According to DFT (r2SCAN), GeSiO$_{4}$ (I$\bar{4}$, No. 82) (remark: without LO-TO splitting) has an ω$_{max}$(Γ) of 1030 cm⁻¹.
At the r2SCAN0 level, Rb2HfO3 (Cmc21) (remark: without LO-TO splitting) shows an ω$_{max}$(Γ) of 820 cm⁻¹.
According to DFT (r2SCAN), KNa5(PO4)2 (P21) (remark: without LO-TO splitting) has an ω$_{max}$(Γ) of 1073 cm⁻¹.
At the r2SCAN+U level, CrTi$_{2}$V$_{2}$O$_{8}$ (P1, No. 1) (remark: without LO-TO splitting) shows an ω$_{max}$(Γ) of 721 cm⁻¹.
According to PBE0, Ba5Si8O21 (C2/c) (remark: without LO-TO splitting) has an ω$_{max}$(Γ) of 1200 cm⁻¹.
According to DFT (r2SCAN), Rb$_{4}$Re$_{2}$O$_{9}$ (P1, No. 1) (remark: without LO-TO splitting) has an ω$_{max}$(Γ) of 924 cm⁻¹.
According to r2SCAN+U, NaBiFeTaO6 (R3) (remark: without LO-TO splitting) has an ω$_{max}$(Γ) of 810 cm⁻¹.
At the DFT (r2SCAN) level, BOF (Pbca, No. 61) (remark: without LO-TO splitting) shows an ω$_{max}$(Γ) of 1415 cm⁻¹.
At the hybrid DFT (HSE06) level, Mg$_{2}$GaAl$_{3}$C$_{4}$ (P$\bar{3}$m1, No. 164) (remark: without LO-TO splitting) shows an ω$_{max}$(Γ) of 735 cm⁻¹.
At the r2SCANh level, La$_{2}$MoO$_{6}$ (I4$_{1}$/acd, No. 142) (remark: without LO-TO splitting) shows an ω$_{max}$(Γ) of 937 cm⁻¹.
At the r2SCAN0 level, Rb$_{2}$Ge$_{4}$O$_{9}$ (P6$_{3}$/m, No. 176) (remark: without LO-TO splitting) shows an ω$_{max}$(Γ) of 1002 cm⁻¹.
According to r2SCAN+U, NbMn2P12 (C2/c) (remark: without LO-TO splitting) has an ω$_{max}$(Γ) of 495 cm⁻¹.